First-principles data

1. tetragonal Pd4Sr2GeAs3 [P-4m2], neutral Pd vacancy (V_{Pd}) (site 3 of 3), supercell of 30 atoms: DFT-r2SCAN mean outward relaxation of the nearest neighbours around the defect -0.059 Å, largest displacement magnitude among host-lattice atoms 0.158 Å
2. SrMoN3 [P1], Ge substituting for N (site 4 of 6), 1 in 18: mBEEF net spin magnetisation per cell 1 Bohr magnetons, highest spin moment of any atom 0.359 Bohr magnetons
3. monoclinic Sn2Au3Sb [C2/c], (010) facet, d_slab = 8.5 Å: DFT-r2SCAN work function φ 4.51 eV
4. orthorhombic Ga2NiCa [Cmcm], (001) facet, d_slab = 10.3 Å: optPBE-vdW work function φ 4.18 eV